{"compound": "monoclinic HfSn2S2Se4", "space_group": "No. 12", "system": "2D form, 1 layer thick", "method": "LDA", "ionization potential (IP) [eV]": 5.97}
{"compound": "MgCuP", "space_group": "P4/nmm", "system": "(001) surface, 12.2 Å film", "method": "LDA", "ionization potential (IP) [eV]": 3.30}
{"compound": "Na4OI2", "space_group": "I4/mmm", "system": "(100) surface, 4.6 Å film", "method": "MS-PBEl", "ionization potential (IP) [eV]": 4.27}
{"compound": "trigonal HfZr2S6", "space_group": "No. 162", "system": "2D form, 1 layer thick", "method": "rev-vdW-DF2", "ionization potential (IP) [eV]": 6.55}
{"compound": "FrCdI3", "space_group": "C2/m", "system": "(001) surface, 6.1 Å film", "method": "r²SCAN+D3(BJ)-ATM", "ionization potential (IP) [eV]": 6.16}
{"compound": "monoclinic GdBiO4", "space_group": "No. 14", "system": "(001) surface plane, 7.7-Å-thick slab", "method": "r²SCAN", "ionization potential (IP) [eV]": 6.16}
{"compound": "orthorhombic SrAu2SnSe4", "space_group": "No. 23", "system": "(010) surface plane, 15.8-Å-thick slab", "method": "HSE06", "ionization potential (IP) [eV]": 5.84}
{"compound": "tetragonal KTlCl4", "space_group": "No. 88", "system": "(001) surface plane, 11.3-Å-thick slab", "method": "PBEsol", "ionization potential (IP) [eV]": 7.66}
{"compound": "monoclinic Sr2GeNAs", "space_group": "No. 11", "system": "(010) surface plane, 3.9-Å-thick slab", "method": "LDA", "ionization potential (IP) [eV]": 3.40}
{"compound": "triclinic CuAsO2", "space_group": "No. 2", "system": "2D form, 1 layer thick", "method": "PBEsol+D3(BJ)", "ionization potential (IP) [eV]": 4.61}
{"compound": "tetragonal Sr2CuCrO3S", "space_group": "No. 129", "system": "(100) surface plane, 7.7-Å-thick slab", "method": "PBEsol", "ionization potential (IP) [eV]": 2.72}
{"compound": "rhombohedral LiLuTe2", "space_group": "No. 166", "system": "(11-20) surface plane, 18.9-Å-thick slab", "method": "LDA", "ionization potential (IP) [eV]": 5.05}